{"compound": "GeF2", "space_group": "C2/c", "method": "r²SCAN with spin–orbit coupling", "band gap Eg including spin-orbit coupling (r2SCAN) [eV]": 4.23}
{"compound": "C₁₉H₁₆N₄O", "space_group": "Cc, monoclinic", "method": "r²SCAN with spin–orbit coupling", "band gap Eg including spin-orbit coupling (r2SCAN) [eV]": 2.93}
{"compound": "RbAgCdS2", "space_group": "Cmme", "method": "r²SCAN with spin–orbit coupling", "band gap Eg including spin-orbit coupling (r2SCAN) [eV]": 2.21}
{"compound": "Ba₄RuRe₂O₁₂", "space_group": "R3̄m, rhombohedral", "method": "r²SCAN with spin–orbit coupling", "band gap Eg including spin-orbit coupling (r2SCAN) [eV]": 0.45}
{"compound": "C₆H₁₃NO₄", "space_group": "P2/c, monoclinic", "method": "r²SCAN with spin–orbit coupling", "band gap Eg including spin-orbit coupling (r2SCAN) [eV]": 3.64}
{"compound": "Rb₄BeBr₆", "space_group": "Cm, monoclinic", "method": "r²SCAN with spin–orbit coupling", "band gap Eg including spin-orbit coupling (r2SCAN) [eV]": 4.49}
{"compound": "(ClO₂)BF₄", "space_group": "Cc, monoclinic", "method": "r²SCAN with spin–orbit coupling", "band gap Eg including spin-orbit coupling (r2SCAN) [eV]": 2.58}
{"compound": "TlInICl", "space_group": "R3m, rhombohedral", "method": "r²SCAN with spin–orbit coupling", "band gap Eg including spin-orbit coupling (r2SCAN) [eV]": 1.54}
{"compound": "BaLaON", "space_group": "Pmc2₁, orthorhombic", "method": "r²SCAN with spin–orbit coupling", "band gap Eg including spin-orbit coupling (r2SCAN) [eV]": 1.47}
{"compound": "K₂S", "space_group": "P6₃/mmc, hexagonal", "method": "r²SCAN with spin–orbit coupling", "band gap Eg including spin-orbit coupling (r2SCAN) [eV]": 2.90}
{"compound": "Li₂AgAsO₄", "space_group": "I4̄2m, tetragonal", "method": "r²SCAN with spin–orbit coupling", "band gap Eg including spin-orbit coupling (r2SCAN) [eV]": 1.86}
{"compound": "NaSn₂SbBr₈", "space_group": "P2/m, monoclinic", "method": "r²SCAN with spin–orbit coupling", "band gap Eg including spin-orbit coupling (r2SCAN) [eV]": 1.55}
{"compound": "Rb₄AtBr₃", "space_group": "Cmmm, orthorhombic", "method": "r²SCAN with spin–orbit coupling", "band gap Eg including spin-orbit coupling (r2SCAN) [eV]": 3.37}
{"compound": "ZnP4O11", "space_group": "P-1", "method": "r²SCAN with spin–orbit coupling", "band gap Eg including spin-orbit coupling (r2SCAN) [eV]": 5.52}
{"compound": "ZnAl4O7", "space_group": "C2/c", "method": "r²SCAN with spin–orbit coupling", "band gap Eg including spin-orbit coupling (r2SCAN) [eV]": 4.69}
{"compound": "C9H18N4O6", "space_group": "P1", "method": "r²SCAN with spin–orbit coupling", "band gap Eg including spin-orbit coupling (r2SCAN) [eV]": 5.05}
{"compound": "CsNbO3", "space_group": "P21/c", "method": "r²SCAN with spin–orbit coupling", "band gap Eg including spin-orbit coupling (r2SCAN) [eV]": 3.99}
{"compound": "C₁₀H₁₃Cl₂NO₄", "space_group": "P1̄, triclinic", "method": "r²SCAN with spin–orbit coupling", "band gap Eg including spin-orbit coupling (r2SCAN) [eV]": 1.46}
{"compound": "CsNa₂BO₃", "space_group": "Pmmn, orthorhombic", "method": "r²SCAN with spin–orbit coupling", "band gap Eg including spin-orbit coupling (r2SCAN) [eV]": 4.26}
{"compound": "Ca₂NbN₃", "space_group": "C2/c, monoclinic", "method": "r²SCAN with spin–orbit coupling", "band gap Eg including spin-orbit coupling (r2SCAN) [eV]": 1.24}
{"compound": "BaAl₄Se₇", "space_group": "Pmn2₁, orthorhombic", "method": "r²SCAN with spin–orbit coupling", "band gap Eg including spin-orbit coupling (r2SCAN) [eV]": 2.83}
{"compound": "Cs₂CdI₃Br", "space_group": "Immm, orthorhombic", "method": "r²SCAN with spin–orbit coupling", "band gap Eg including spin-orbit coupling (r2SCAN) [eV]": 2.05}
{"compound": "Ca₃Sb₂Te₂S₄", "space_group": "R3̄m, rhombohedral", "method": "r²SCAN with spin–orbit coupling", "band gap Eg including spin-orbit coupling (r2SCAN) [eV]": 1.02}
{"compound": "Cs3AcO3", "space_group": "Imma", "method": "r²SCAN with spin–orbit coupling", "band gap Eg including spin-orbit coupling (r2SCAN) [eV]": 1.47}